Crystal, Symmetry, Case, Method, Result
monoclinic hafnium oxide, P2₁/c, -2.25% (001) biaxial strain, DFT (PBEsol), "mean in-plane stress, positive in tension -10.30 GPa"
BaAl₂TiO₆ (barium aluminum titanium oxide), P4/mmm, -, DFT (PBEsol), mean electron mass 0.92 electron masses